Simulation summary

Calculations on Ag2GeS2Se in Cmc21 with PBEsol (remark: doubtful: the gap is so narrow that the bands may be inverted) yield a mean electron mass of 0.07 electron masses.

Calculations on ordered Bi2Te0.5Se2.5 in Cm with r2SCAN+rVV10 yield a mean electron mass of 0.14 electron masses.

Calculations on ordered Cs0.5Rb0.5CaH3 in Fm-3m with vdW-DF yield a mean electron mass of 0.52 electron masses.

With rVV10, we obtain for a two-dimensional structure of ordered ReSe0.5Te1.5 in P-1 (1L nanosheet) a mean electron mass of 1.70 electron masses.

With PBEsol, we obtain for KAg3ZrSeS3 in R3m a mean electron mass of 0.29 electron masses.

Calculations on CdAlSbSe in R3m with r2SCAN yield a mean electron mass of 0.12 electron masses.

With HSE06+D3, we obtain for a two-dimensional structure of ordered In0.5Ga0.5Se in Pmma (2-layer) a mean electron mass of 0.16 electron masses.

Calculations on a two-dimensional structure of ordered ReS1.5Se0.5 in P-1 (2-layer) with rev-vdW-DF2 yield a mean electron mass of 0.73 electron masses.

Calculations on Sr4Se3Te in Pmmm with v2-sregTM (remark: doubtful) yield a mean electron mass of 0.39 electron masses.

Calculations on Ba2CP2Br2 in C2/m with r2SCAN (remark: doubtful) yield a mean electron mass of 4.12 electron masses.

With LDA, we obtain for a two-dimensional structure of ordered WS1.5Te0.5 in C2/m (1L nanosheet) (remark: doubtful) a mean electron mass of 0.49 electron masses.

With r2SCAN, we obtain for GaAlHgTe2Se2 in P1 a mean electron mass of 0.16 electron masses.

Calculations on CoCs2Se2F in P-3m1 with HSE06 (remark: doubtful: a label or description may not fit the structure that was computed) yield a mean electron mass of 0.64 electron masses.

Calculations on Ba2LaAcO4I2 in Amm2 with optPBE-vdW yield a mean electron mass of 0.41 electron masses.

Calculations on ordered MoSSe0.5Te0.5 in Cm with r2SCAN+D3(BJ) yield a mean electron mass of 0.62 electron masses.

With r2SCAN+SOC, we obtain for ordered CuIn0.5Al0.5Te2 in I-42m (remark: doubtful) a mean electron mass of 0.09 electron masses.